Task: estimate the HSE06 result for YbHf2O4S [Cmcm].
Answer: calculated smallest direct gap 1.64 eV

Task: estimate the HSE06 result for ThS2I2 [C2/m].
Answer: calculated smallest direct gap 3.08 eV

Q: What does PBE give for MnP2O6 [C2, #5]?
A: The calculated smallest direct gap is 2.98 eV.

Q: What does HSE06 give for half-Heusler LuNiSb [F-43m, #216]?
A: The calculated smallest direct gap is 1.53 eV and the calculated SOC-corrected band gap is 0.31 eV.

Q: What does HSE06 give for Pb2ZnMoO6 [Cm, #8]?
A: The calculated smallest direct gap is 3.28 eV.

Task: estimate the HSE06 result for LiGaAs2O7 [C2, #5].
Answer: calculated smallest direct gap 5.13 eV

Task: estimate the HSE06 result for Ag5AsSe4I2 [Amm2, #38].
Answer: calculated smallest direct gap 1.27 eV

Q: What does r2SCAN+U+rVV10 give for CoO2 [R-3m]?
A: The calculated smallest direct gap is 1.84 eV.

Q: What does HSE06 give for Ba3Mn2O8 [R-3m, #166]?
A: The calculated smallest direct gap is 3.55 eV.

Q: What does r2SCAN+U give for TlFeO2 [R32, #155]?
A: The calculated smallest direct gap is 3.03 eV.

Q: What does PBE give for Sr2CoSbO6 [R-3, #148] (no spin)?
A: The calculated smallest direct gap is 0.18 eV.

Q: What does HSE06 give for KCuS [Cmcm, #63]?
A: The calculated smallest direct gap is 2.67 eV.